Calculated properties

amorphous In-Ga oxide (In:Ga = 1:1), In atom (bonded to 5 O at 2.07 to 2.32 Å), defect-free, quenched sample 6 | LAK on r²SCAN geometries (remark: such values missed their lab check, which had only other elements; a learned potential made the glass) | indium-115 quadrupolar coupling C_Q 275 MHz
amorphous In-Ga oxide (In:Ga = 2:1), In atom (bonded to 5 O at 2.08 to 2.38 Å), defect-free, quenched sample 5 | r²SCAN with semicore states (remark: such values missed their lab check, which had only other elements; a learned potential made the glass) | indium-115 quadrupolar coupling C_Q 254 MHz
a-In–Ga–Zn–O with cation ratio In:Ga:Zn = 1:3:2, In atom (with a share of the trapped electrons; neighbours O at 2.09, 2.10, 2.22 and 2.26 Å; nearest metal Ga at 2.68 Å; 2.65 Å from the defect) at interstitial H (charge -1; as a hydroxyl; nearest metals Ga at 2.4 Å, Zn at 2.4 Å, In at 2.7 Å, Ga at 3.0 Å and Ga at 3.0 Å) | DFT (r2SCAN) (remark: such values missed their lab check, which had only other elements; a learned potential made the glass; metals trap two of the electrons, and in HSE06 such forms are almost never as stable as charge +1) | indium-115 quadrupolar coupling C_Q 351 MHz | quadrupole asymmetry parameter η 0.55
amorphous indium-zinc oxide (5:1 In:Zn), In atom (bonded to 5 O; 3.39 Å from the defect) at an O vacancy (charge +2; the missing O was bonded to 3 In and 1 Zn; nearest metals Zn at 1.3 Å, In at 2.3 Å, In at 2.4 Å, In at 2.9 Å and Zn at 3.2 Å) | HSE06 on r²SCAN geometries (remark: such values missed their lab check, which had only other elements; a learned potential made the glass; includes a lasting rearrangement of the glass) | indium-115 quadrupolar coupling C_Q 164 MHz